| Crystal | Space group | Functional | Remark | Result | measured |
|---|---|---|---|---|---|
| MgPd | P4/mmm | r²SCAN | metallic, and in good metals electrons carry most of the heat | electronic thermal conductivity by Wiedemann Franz at 300 K 160 W/(m K); Debye mean of the sound speeds 2.61 km/s; highest sound speed in any direction 5.20 km/s; lowest sound speed in any direction 1.58 km/s; acoustic impedance of a polycrystal 32.9 MRayl; least lattice thermal conductivity at 300 K by Cahill's model 0.77 W/(m K) | - |
| LaRuC2 | Amm2 | r²SCAN | - | magnetic moment 0.00 μB per atom | - |
| CsTi2OTe2 | P4/mmm | r²SCAN | - | volume that the moments add 2.05 %; magnetic deformation 1.01 % | - |
| AgVF6 | R-3 | r²SCAN+U | - | volume 13.9 Å³ per atom | - |
| behierite (tantalum orthoborate) | - | PBE0 | - | magnetic moment 0.00 μB per atom | - |
| NiVO(PO4) | C2/c | r²SCAN | the magnetic order is undecided | largest atomic moment 1.68 μB; magnetisation 0.54 T; lead of parallel spins over the best other order 1 meV per magnetic atom | - |
| CdI2-type titanium(II) bromide | P-3m1 | rev-vdW-DF2 | - | density 4.71 g/cm³; energy above competing phases 88 meV/atom; states at Fermi level 0.66 per eV per atom | density = 4.66 g/cm³ (CdI2 type, X-ray diffraction) |
| ordered Mg0.5Zn0.5CN2 | R-3m | HSE06 | - | volume 10.8 Å³ per atom | - |
| YPd2Pt | P42/mmc | r²SCAN | - | density 12.00 g/cm³; energy above competing phases -1 meV/atom; cohesive energy 5.45 eV/atom; states at Fermi level 0.53 per eV per atom | - |
| Fe2Co | P4/nmm | r²SCAN | - | density 8.29 g/cm³; energy above competing phases 9 meV/atom; cohesive energy 4.84 eV/atom; states at Fermi level 0.46 per eV per atom | - |
| barium nickel trioxide | Pnma | PBE | - | formation energy -1.69 eV per atom | - |
| Mg2VNi3Sb3 | P3m1 | PBE | - | density 6.53 g/cm³; energy above competing phases 17 meV/atom; cohesive energy 3.75 eV/atom; states at Fermi level 0.46 per eV per atom | - |